Simulation summary

silicon-rich amorphous SiN:H containing 13 at.% hydrogen (modeled as Si52N56H16), reaction Si-Si + HF → Si-F + H-Si of one molecule with one Si-Si bond, at one 2.33 Å bond picked as typical, with the attacked Si bonded to 3 N and 1 Si, and the leaving Si to 2 N and 2 Si at angles of 102°, 111° and 134° to the bond, in the product | r²SCAN+rVV10 (remark: the glass is a bond-switching model) | q_Bader(attacked Si) 3.11 e | atoms-in-molecules (AIM) net charge of the leaving silicon 2.20 e | Bader effective charge of the F atom originating from the molecule -0.89 e | Bader effective charge of the H atom that undergoes transfer -0.67 e
amorphous hydrogenated silicon carbonitride (a-SiCN:H) containing 39 at.% hydrogen (Si36N22C28H54 model), reaction Si-H + HCl → Si-Cl + H2 of one molecule with one Si-H bond, at one 1.5 Å bond picked for a low product, with the attacked Si bonded to 1 H, 1 N and 2 C, and the leaving H to 1 Si, in the product | r²SCAN+rVV10 (remark: the glass is a bond-switching model) | q_Bader(attacked Si) 2.89 e | Bader effective charge of the Cl atom originating from the molecule -0.78 e
Si32C16O48H32 model of organosilicate glass (SiCOH) in which one bridge in four is CH2, reaction Si-O + HCl → Si-Cl + H-O of one molecule with one Si-O bond, in the final state after cleaving one typical 1.63 Å bond of a 140° Si–O–Si bridge, attacked Si center with 3 O and 1 C ligands, leaving O linked to 2 Si | r²SCAN+rVV10 (remark: the glass is a bond-switching model; the attacked bond doesn't fully break) | q_Bader(attacked Si) 3.07 e | atoms-in-molecules (AIM) net charge of the leaving oxygen -1.52 e | Bader effective charge of the Cl atom originating from the molecule -0.77 e | Bader effective charge of the H atom that undergoes transfer 0.67 e
low-density SiO2 glass, reaction Si-O + H2O → Si-OH + H-O of one molecule with one Si-O bond, at one 1.63 Å bond picked for a low transition state and for a low product, with the attacked Si bonded to 4 O, and the leaving O to 2 Si at an angle of 160° to the bond, at the transition state | r²SCAN+rVV10 (remark: the glass is a bond-switching model) | q_Bader(attacked Si) 3.25 e | atoms-in-molecules (AIM) net charge of the leaving oxygen -1.54 e | Bader effective charge of the O atom originating from the molecule -1.39 e | Bader effective charge of the H atom that undergoes transfer 0.65 e
porous carbon-doped oxide (SiCOH) with a methyl-to-silicon ratio of 2:3 (Si27C18O45H54 supercell), reaction Si-O + NH3 → Si-NH2 + H-O of one molecule with one Si-O bond, molecule in place ahead of cleavage of one typical 1.62 Å bond, between the attacked Si center with 3 O and 1 C ligands and a leaving O shared by 2 Si at an angle of 152 degrees | r²SCAN+rVV10 (remark: the glass is a bond-switching model) | q_Bader(attacked Si) 3.16 e | atoms-in-molecules (AIM) net charge of the leaving oxygen -1.65 e | Bader effective charge of the N atom originating from the molecule -1.19 e | Bader effective charge of the H atom that undergoes transfer 0.41 e
FSG dielectric (SiOF) with [F] = 7 at.% (Si36F8O68), reaction Si-O + HF → Si-F + H-O of one molecule with one Si-O bond, at one 1.63 Å bond picked for a low product, with the attacked Si bonded to 4 O, and the leaving O to 2 Si at an angle of 123° to the bond, in the product | r²SCAN+rVV10 (remark: the glass is a bond-switching model) | q_Bader(attacked Si) 3.28 e | atoms-in-molecules (AIM) net charge of the leaving oxygen -1.48 e | Bader effective charge of the F atom originating from the molecule -0.84 e | Bader effective charge of the H atom that undergoes transfer 0.67 e
SiCO glass without hydrogen (carbon content 9 at.%, represented by Si42C10O64), reaction Si-C + NH3 → Si-NH2 + H-C of one molecule with one Si-C bond, at one 2.05 Å bond picked for a low transition state, with the attacked Si bonded to 2 O and 2 C, and the leaving C to 4 Si at angles of 100°, 101° and 113° to the bond, with the molecule beside it, before it reacts | r²SCAN+rVV10 (remark: the glass is a bond-switching model) | q_Bader(attacked Si) 2.94 e | atoms-in-molecules (AIM) net charge of the leaving carbon -2.63 e | Bader effective charge of the N atom originating from the molecule -1.36 e | Bader effective charge of the H atom that undergoes transfer 0.47 e
amorphous hydrogenated silicon carbonitride (a-SiCN:H) containing 21 at.% hydrogen (Si46N32C26H28 model), reaction Si-N + NH3 → Si-NH2 + H-N of one molecule with one Si-N bond, at one 1.84 Å bond picked for a low transition state, with the attacked Si bonded to 1 N and 3 C, and the leaving N to 3 Si at angles of 84° and 132° to the bond, with the molecule beside it, before it reacts | r²SCAN+rVV10 (remark: the glass is a bond-switching model) | q_Bader(attacked Si) 2.80 e | atoms-in-molecules (AIM) net charge of the leaving nitrogen -2.23 e | Bader effective charge of the N atom originating from the molecule -1.42 e | Bader effective charge of the H atom that undergoes transfer 0.44 e
hydrogenated amorphous silicon, with 10% H (modelled as H12Si108), reaction Si-Si + H2 → Si-H + H-Si of one molecule with one Si-Si bond, at one 2.37 Å bond picked for a low transition state, with the attacked Si bonded to 4 Si, and the leaving Si to 4 Si at angles of 84°, 121° and 131° to the bond, with the molecule beside it, before it reacts | r²SCAN+rVV10 (remark: a learned potential made the glass) | q_Bader(attacked Si) 0.01 e | atoms-in-molecules (AIM) net charge of the leaving silicon 0.05 e | atoms-in-molecules (AIM) net charge of the molecule's attacking hydrogen -0.06 e | Bader effective charge of the H atom that undergoes transfer -0.01 e
Si2N2O in the amorphous state, reaction Si-N + H2 → Si-H + H-N of one molecule with one Si-N bond, at one 1.69 Å bond picked as typical, with the attacked Si bonded to 1 O and 3 N, and the leaving N to 3 Si at angles of 90° and 156° to the bond, before the molecule comes | r²SCAN+rVV10 (remark: a learned potential made the glass) | q_Bader(attacked Si) 3.15 e | atoms-in-molecules (AIM) net charge of the leaving nitrogen -2.32 e
SiOₓ glass (x = 1.75, simulated as Si40O70), reaction Si-O + H2O → Si-OH + H-O of one molecule with one Si-O bond, at a single typical bond 1.62 Å long, where the attacked silicon has 4 Si–O bonds and the leaving oxygen has 2 O–Si bonds 127° apart, ahead of the molecule's arrival | r²SCAN+rVV10 (remark: the glass is a bond-switching model) | q_Bader(attacked Si) 3.26 e | atoms-in-molecules (AIM) net charge of the leaving oxygen -1.63 e
amorphous SiOCN network in which 11% of the atoms are hydrogen (simulation cell Si40O40N18C10H14), reaction Si-C + H2 → Si-H + H-C of one molecule with one Si-C bond, at one 1.84 Å bond picked as typical, with the attacked Si bonded to 1 O, 2 N and 1 C, and the leaving C to 2 H and 2 Si at angles of 106°, 113° and 114° to the bond, at the transition state | r²SCAN+rVV10 (remark: the glass is a bond-switching model; other bonds change too) | q_Bader(attacked Si) 3.10 e | atoms-in-molecules (AIM) net charge of the leaving carbon -1.14 e | atoms-in-molecules (AIM) net charge of the molecule's attacking hydrogen -0.62 e | Bader effective charge of the H atom that undergoes transfer 0.12 e
Si4O5N2 in the amorphous state, reaction Si-O + H2O → Si-OH + H-O of one molecule with one Si-O bond, at one 1.67 Å bond picked for a low product, with the attacked Si bonded to 3 O and 1 N, and the leaving O to 2 Si at an angle of 91° to the bond, before the molecule comes | r²SCAN+rVV10 (remark: a learned potential made the glass) | q_Bader(attacked Si) 3.21 e | atoms-in-molecules (AIM) net charge of the leaving oxygen -1.62 e
hydrogenated amorphous silicon carbide (SiC:H) with 42% H (modelled as Si40C44H60), reaction Si-Si + HCl → Si-Cl + H-Si of one molecule with one Si-Si bond, at one 2.39 Å bond picked as typical, with the attacked Si bonded to 2 C and 2 Si, and the leaving Si to 1 H, 2 C and 1 Si at angles of 98°, 116° and 116° to the bond, at the transition state | r²SCAN+rVV10 (remark: the glass is a bond-switching model) | q_Bader(attacked Si) 1.58 e | atoms-in-molecules (AIM) net charge of the leaving silicon 2.24 e | Bader effective charge of the Cl atom originating from the molecule -0.54 e | Bader effective charge of the H atom that undergoes transfer -0.20 e
amorphous SiO2 network averaging 1/6 OH group per Si atom (model stoichiometry Si36O75H6), reaction Si-OH + HF → Si-F + H2O of one molecule with one Si-OH bond, at one 1.6 Å bond picked for a low product, with the attacked Si bonded to 4 O, and the leaving O to 1 H and 1 Si at an angle of 118° to the bond, before the molecule comes | r²SCAN+rVV10 (remark: the glass is a bond-switching model) | q_Bader(attacked Si) 3.27 e | atoms-in-molecules (AIM) net charge of the leaving oxygen -1.48 e
amorphous Hf2Si2O5N2, reaction Si-O + H2O → Si-OH + H-O of one molecule with one Si-O bond, at one 1.59 Å bond picked as typical, with the attacked Si bonded to 4 O, and the leaving O to 1 Si and 1 Hf at an angle of 129° to the bond, with the molecule beside it, before it reacts | r²SCAN+rVV10 (remark: a learned potential made the glass; other bonds change too) | q_Bader(attacked Si) 3.23 e | atoms-in-molecules (AIM) net charge of the leaving oxygen -1.49 e | Bader effective charge of the O atom originating from the molecule -1.31 e | Bader effective charge of the H atom that undergoes transfer 0.63 e
Al2SiO5 in the amorphous state, reaction Si-O + H2O → Si-OH + H-O of one molecule with one Si-O bond, at a single typical bond 1.61 Å long, where the attacked silicon has 4 Si–O bonds and the leaving oxygen has 2 O–Si bonds 144° apart, ahead of the molecule's arrival | r²SCAN+rVV10 (remark: a learned potential made the glass) | q_Bader(attacked Si) 3.25 e | atoms-in-molecules (AIM) net charge of the leaving oxygen -1.64 e
La2Si2O7 in the amorphous state, reaction Si-O + H2O → Si-OH + H-O of one molecule with one Si-O bond, at one 1.59 Å bond picked as typical, with the attacked Si bonded to 4 O, and the leaving O to 1 Si and 2 La at angles of 95° and 119° to the bond, with the molecule beside it, before it reacts | r²SCAN+rVV10 (remark: a learned potential made the glass; other bonds change too) | q_Bader(attacked Si) 3.22 e | atoms-in-molecules (AIM) net charge of the leaving oxygen -1.53 e | Bader effective charge of the O atom originating from the molecule -1.37 e | Bader effective charge of the H atom that undergoes transfer 0.65 e
Si22C22O33H66 supercell representing low-k OSG (SiCOH) with one terminal methyl per Si, reaction Si-CH3 + NH3 → Si-NH2 + CH4 of one molecule with one Si-CH3 bond, initial state with the molecule next to the bond, one site chosen for a low-lying TS, bond length 1.84 Å, attacked Si neighbors: 3 O + 1 C, leaving C neighbors: 3 H + 1 Si, angles to the bond: 111°, 111°, 112° | r²SCAN+rVV10 (remark: the glass is a bond-switching model) | q_Bader(attacked Si) 3.14 e | atoms-in-molecules (AIM) net charge of the leaving carbon -0.72 e | Bader effective charge of the N atom originating from the molecule -1.17 e | Bader effective charge of the H atom that undergoes transfer 0.39 e
amorphous SiBCN network in which 8% of the atoms are hydrogen (simulation cell Si28B24N54C8H10), reaction Si-N + HF → Si-F + H-N of one molecule with one Si-N bond, at one 1.83 Å bond picked for a low product, with the attacked Si bonded to 3 N and 1 C, and the leaving N to 1 B and 2 Si at angles of 97° and 127° to the bond, with the molecule beside it, before it reacts | r²SCAN+rVV10 (remark: the glass is a bond-switching model) | q_Bader(attacked Si) 3.00 e | atoms-in-molecules (AIM) net charge of the leaving nitrogen -2.27 e | Bader effective charge of the F atom originating from the molecule -0.79 e | Bader effective charge of the H atom that undergoes transfer 0.72 e
amorphous CaMgSi2O6, reaction Si-O + H2O → Si-OH + H-O of one molecule with one Si-O bond, at one 1.68 Å bond picked as typical, with the attacked Si bonded to 4 O, and the leaving O to 2 Si and 1 Ca at angles of 89° and 124° to the bond, at the transition state | r²SCAN+rVV10 (remark: a learned potential made the glass; other bonds change too) | q_Bader(attacked Si) 3.20 e | atoms-in-molecules (AIM) net charge of the leaving oxygen -1.56 e | Bader effective charge of the O atom originating from the molecule -1.39 e | Bader effective charge of the H atom that undergoes transfer 0.63 e
BPSG with an atomic ratio B:P:Si = 3:2:14 (modeled as Si28B6P4O75), reaction Si-O + NH3 → Si-NH2 + H-O of one molecule with one Si-O bond, at one 1.66 Å bond picked for a low transition state, with the attacked Si bonded to 4 O, and the leaving O to 1 P and 1 Si at an angle of 123° to the bond, in the product | r²SCAN+rVV10 (remark: the glass is a bond-switching model; other bonds change too) | q_Bader(attacked Si) 3.22 e | atoms-in-molecules (AIM) net charge of the leaving oxygen -1.45 e | Bader effective charge of the N atom originating from the molecule -1.67 e | Bader effective charge of the H atom that undergoes transfer 0.68 e
amorphous SiOₓ with x = 1.5 (modelled as Si44O66), reaction Si-O + HF → Si-F + H-O of one molecule with one Si-O bond, at one 1.63 Å bond picked as typical, with the attacked Si bonded to 3 O and 1 Si, and the leaving O to 2 Si at an angle of 137° to the bond, in the product | r²SCAN+rVV10 (remark: the glass is a bond-switching model) | q_Bader(attacked Si) 2.25 e | atoms-in-molecules (AIM) net charge of the leaving oxygen -1.48 e | Bader effective charge of the F atom originating from the molecule -0.86 e | Bader effective charge of the H atom that undergoes transfer 0.66 e
Si3N4 in the amorphous state, reaction Si-N + HCl → Si-Cl + H-N of one molecule with one Si-N bond, one site picked for a low TS (d(Si–N) = 1.77 Å, CN(attacked Si) = 4 N, CN(leaving N) = 3 Si, ∠Si–N–Si = 108° and 123° to the bond), product | r²SCAN+rVV10 (remark: a learned potential made the glass; the molecule splits at another bond first; the attacked bond doesn't fully break) | q_Bader(attacked Si) 3.06 e | atoms-in-molecules (AIM) net charge of the leaving nitrogen -2.06 e | Bader effective charge of the Cl atom originating from the molecule -0.74 e | Bader effective charge of the H atom that undergoes transfer 0.50 e
amorphous silicon nitride with 20 at.% incorporated H (SiN:H, simulated as Si44N62H26), reaction Si-H + H2S → Si-SH + H2 of one molecule with one Si-H bond, at one 1.48 Å bond picked as typical, with the attacked Si bonded to 2 H and 2 N, and the leaving H to 1 Si, with the molecule beside it, before it reacts | r²SCAN+rVV10 (remark: the glass is a bond-switching model; other bonds change too) | q_Bader(attacked Si) 2.88 e | atoms-in-molecules (AIM) net charge of the leaving hydrogen -0.67 e | Bader effective charge of the S atom originating from the molecule -0.19 e | Bader effective charge of the H atom that undergoes transfer 0.10 e
HfSiO4 in the amorphous state, reaction Si-O + H2 → Si-H + H-O of one molecule with one Si-O bond, at a single typical bond 1.61 Å long, where the attacked silicon has 4 Si–O bonds and the leaving oxygen has 2 O–Si bonds 136° apart, ahead of the molecule's arrival | r²SCAN+rVV10 (remark: a learned potential made the glass) | q_Bader(attacked Si) 3.23 e | atoms-in-molecules (AIM) net charge of the leaving oxygen -1.63 e